Calculated properties

YScGe (I4/mmm, No. 139) was studied in PET-OMat-S (machine-learned potential), where its E_form equals -0.75 eV/atom.

Nb3Mo2Rh (Cmmm, No. 65) was studied in MACE-MPA-0 (machine-learned potential), where its E_form equals -0.22 eV/atom.

Within PET-OMAD-S (machine-learned potential), NaLi2LaBi2 (P-3m1, No. 164) is found to have an E_form of -0.71 eV/atom.

AuAlSiSe4 (I-4, No. 82) was studied in SevenNet-0 (machine-learned potential), where its E_form equals -0.48 eV/atom.

Sc3IrZn2 (I4/mmm) (I4/mmm order with 67% unlike pairs) was studied in r2SCAN meta-GGA, where its E_form equals -0.69 eV/atom.

WMo2CrC4 (Imm2, No. 44) (Imm2 atomic arrangement with 44% mixed pairs) was studied in r2SCAN meta-GGA, where its E_form equals -0.09 eV/atom.

Sc2BiS (R-3m, No. 166) was studied in DFT (PBEsol), where its E_form equals -1.32 eV/atom.

Within PET-OMat-S (machine-learned potential), Nb3W2 (C2/m) is found to have an E_form of -0.02 eV/atom.

As2SeOBr2 (Pm, No. 6) was studied in DFT (PBEsol) (remark: doubtful: it includes the strain energy of another functional's geometry), where its E_form equals -0.55 eV/atom.

Within PET-OMat-S (machine-learned potential), Pt5NiZn4 (P4/mmm, No. 123) is found to have an E_form of -0.46 eV/atom.

Within AM05, Y2SeO6 (I-42m, No. 121) is found to have an E_form of -2.14 eV/atom.

Ba2Ag4Sn3As (P-4m2) was studied in GAM, where its E_form equals -0.12 eV/atom.

Within DFT (PBEsol), YTaIr2Sb2 (Pmn21, No. 31) is found to have an E_form of -0.74 eV/atom.

BaIr2In5 (Immm) was studied in DFT (PBEsol), where its E_form equals -0.32 eV/atom.

ZrTiPt2Pd4 (P4/mmm, No. 123) was studied in r2SCAN meta-GGA, where its E_form equals -0.86 eV/atom.

Ni7Sn (Fm-3m, No. 225) was studied in GAM (remark: doubtful: it includes the strain energy of another functional's geometry), where its E_form equals -0.09 eV/atom.